At the GGA-PBE level, the (11-20) surface of Cd5STe4 [R3m] (4.5 Å film) shows an electron affinity (EA) of 2.80 eV.